{"compound": "Hf2NbC3", "space_group": "I4/mmm", "system": "(001) surface, 20.4 Å film", "method": "r2SCAN", "specific surface energy [J/m²]": 1.8}
{"compound": "InSe2 (indium selenide)", "system": "neutral In vacancy (V_{In}) in a sheet, supercell of 24 atoms", "method": "HSE06", "remark": "doubtful", "work function [eV]": 5.6}
{"compound": "CsNaZnS2 (cesium sodium zinc sulfide)", "space_group": "C2/c, No. 15", "system": "(001)-oriented surface, film 8.2 angstroms in thickness", "method": "PBEsol", "valence band maximum below the vacuum level [eV]": 4.4}
{"compound": "V3Mn2Al2 intermetallic", "space_group": "R-3m, No. 166", "system": "(10-11)-oriented surface, film 10.6 angstroms in thickness", "method": "r2SCAN", "remark": "doubtful", "specific surface energy [J/m²]": 2.5}
{"compound": "Pd3Au3Ag3In4Sn2", "space_group": "R3", "method": "r2SCAN", "heat of formation [eV per atom]": -0.2}
{"compound": "CaIrO4", "space_group": "P21/c", "method": "PBEsol", "mean density of states in a window of roughly ±0.4 eV centred on E_F [states/eV per atom]": 0.665, "spin polarization near E_F [%]": 10.20, "largest atomic spin magnetic moment [Bohr magnetons]": 0.280}
{"compound": "ScRh2Sn", "space_group": "P4/mmm", "method": "MACE-MPA-0 (machine-learned potential)", "bulk modulus B [GPa]": 149}
{"compound": "Hf5Te4 (hafnium telluride)", "space_group": "I4/m, No. 87", "system": "substitutional In on the Hf site (In_{Hf}) (13-fold site), site fraction 1/15", "method": "vdW-DF-cx", "remark": "doubtful: it includes the strain energy of another functional's geometry", "substitution energy E_sub [eV]": 1.7}